Computed values

LDA run on SnSSe/ZrS2 heterobilayer (SnSSe on top, ordered S-Sn-Se from the bottom) under interlayer sliding from AbC AcB to AbC BaC stacking, stacking notation starts at the bottom, capitals mark anions, common in-plane lattice imposed on the layers (remark: not checked against measurements) finished: peak interlayer shear stress out of AbC AcB stacking = 434 MPa
r2SCAN+rVV10 run on bilayer of GaSe-type GaInSe2 (Se-Ga-In-Se from the bottom) sliding from AbbA BaaB to AbbA CbbC stacking, anion positions in capital letters, lowest atomic plane first (remark: not checked against measurements; rough, as the fitted sliding curve is poor; the shear stress is rough) finished: peak interlayer shear stress (out of AbbA BaaB stacking) = 272 MPa
r2SCAN+rVV10 run on antiparallel bilayer of CdI2-type ZnCl2 on HfS2 sliding from AbC AcB to AbC BaC stacking, stacking notation starts at the bottom, capitals mark anions, common in-plane lattice imposed on the layers (remark: not checked against measurements; the shear stress is rough) finished: peak interlayer shear stress out of AbC AcB stacking = 302 MPa
r2SCAN+rVV10 run on bilayer of ZrSSe (Se-Zr-S from the bottom) on GaSe sliding from AbbA BaC to AbbA CbA stacking, stacking notation starts at the bottom, capitals mark anions, common in-plane lattice imposed on the layers (remark: not checked against measurements; the shear stress is rough) finished: peak interlayer shear stress (out of AbbA CbA stacking) = 362 MPa
optB86b-vdW run on R-type BN bilayer whose stacking order changes from Ab Bc to Ab Ca as one layer slides over the other, 1 GPa pressure applied perpendicular to the layers, first letter is the lowest site, anion sites in capitals (remark: not checked against measurements) finished: peak interlayer shear stress τ_max = 358 MPa
LDA run on bilayer of GaSe-type GaInSe2 (Se-Ga-In-Se from the bottom) on ZrSe2 sliding from AbC AccA to AbC BaaB stacking, stacking notation starts at the bottom, capitals mark anions, common in-plane lattice imposed on the layers (remark: not checked against measurements) finished: peak shear stress between the layers when sliding away from AbC AccA stacking = 426 MPa
optB86b-vdW run on a parallel bilayer of HfS2 sliding from AbC AbC to AbC BcA stacking, sites lettered from the bottom, anions in capitals (remark: not checked against measurements) finished: theoretical interlayer shear strength, sliding out of AbC AbC stacking = 472 MPa
LDA run on monolayer MgCl2 on monolayer HfS2 (parallel, AbC AbC → AbC BcA sliding), stacking notation starts at the bottom, capitals mark anions, common in-plane lattice imposed on the layers (remark: not checked against measurements) finished: theoretical interlayer shear strength, sliding out of AbC AbC stacking = 316 MPa
rev-vdW-DF2 run on bilayer of α-In2Se3-type In2S3 (fourfold side down) on α-In2Se3-type In2S3 (fourfold side up) sliding from AcBbA BaAcB to AcBbA CbBaC stacking, anion positions in capital letters, lowest atomic plane first (remark: not checked against measurements; a layer's own planes slip at some shifts, so it may keep its form only by symmetry) finished: peak interlayer shear stress (out of AcBbA CbBaC stacking) = 355 MPa